DFT results

r²SCAN run on lanthanum palladium arsenide (La2Pd3As) (Fmmm, No. 69) finished: average Bader charge of La = 1.64 e, average Bader charge of Pd = -0.80 e, average Bader charge of As = -0.87 e
r²SCAN run on scandium iridium germanide (ScIr4Ge2) (P4_2/mnm, No. 136) finished: average Bader charge of Sc = 1.71 e, average Bader charge of Ir = -0.61 e, average Bader charge of Ge = 0.37 e
r²SCAN run on ScNiCuGa intermetallic (F-43m, No. 216) finished: average Bader charge of Sc = 1.51 e, average Bader charge of Ni = -0.78 e, average Bader charge of Cu = -0.53 e, average Bader charge of Ga = -0.20 e
r²SCAN run on Ba2Zn3In4Ge (P-4m2) finished: average Bader charge of Ba = 1.24 e, average Bader charge of Zn = -0.32 e, average Bader charge of In = -0.21 e, average Bader charge of Ge = -0.67 e
r²SCAN run on palladium platinum antimonide (Pd2PtSb4) (C2/m, No. 12) finished: average Bader charge of Pd = -0.45 e, average Bader charge of Pt = -0.84 e, average Bader charge of Sb = 0.43 e
r²SCAN run on vanadium sulfide (V2S3) (P2_1/c, No. 14) finished: average Bader charge of V = 1.51 e, average Bader charge of S = -1.01 e
r2SCAN+rVV10 run on EuCuCmTe3 (Cmcm, No. 63) finished: average Bader charge of Eu = 1.42 e, average Bader charge of Cu = 0.14 e, average Bader charge of Cm = 1.60 e, average Bader charge of Te = -1.05 e
r²SCAN run on lithium hafnium fluoride (Li2HfF6) (P-31m, No. 162) finished: average Bader charge of Li = 0.92 e, average Bader charge of Hf = 2.93 e, average Bader charge of F = -0.80 e
r2SCAN+rVV10 run on C18H16ClN2OP (P-1) finished: average Bader charge of C = -0.02 e, average Bader charge of H = 0.10 e, average Bader charge of P = 3.19 e, average Bader charge of O = -1.53 e, average Bader charge of N = -1.31 e, average Bader charge of Cl = -0.27 e
r²SCAN run on Sr2PdGe (Amm2) finished: average Bader charge of Sr = 1.31 e, average Bader charge of Pd = -1.35 e, average Bader charge of Ge = -1.27 e
r2SCAN+rVV10 run on KGdNb6Cl18 (R3) finished: average Bader charge of K = 0.90 e, average Bader charge of Gd = 2.12 e, average Bader charge of Nb = 1.39 e, average Bader charge of Cl = -0.63 e
r²SCAN run on americium sulfide (AmS) (Fm-3m, No. 225) finished: average Bader charge of Am = 1.42 e, average Bader charge of S = -1.42 e
r²SCAN run on Sc3ZrZn8 intermetallic (P3m1, No. 156) finished: average Bader charge of Sc = 1.43 e, average Bader charge of Zr = 1.04 e, average Bader charge of Zn = -0.67 e
r2SCAN+rVV10 run on lead magnesium indium iodide (PbMgIn2I6) (R3, No. 146) finished: average Bader charge of Pb = 1.03 e, average Bader charge of Mg = 1.68 e, average Bader charge of In = 0.66 e, average Bader charge of I = -0.67 e
r²SCAN run on Y5As4Se (Immm, No. 71) finished: average Bader charge of Y = 1.81 e, average Bader charge of As = -1.89 e, average Bader charge of Se = -1.50 e
r²SCAN run on Ta3Nb4Au intermetallic (Pmmm, No. 47) finished: average Bader charge of Ta = -0.02 e, average Bader charge of Nb = 0.38 e, average Bader charge of Au = -1.46 e